First-principles data

chalcopyrite LiInSe2 (I-42d) / PBE+D3(BJ) / directional harmonic mean hole mass ⟨1/mh*⟩⁻¹: 0.435 m0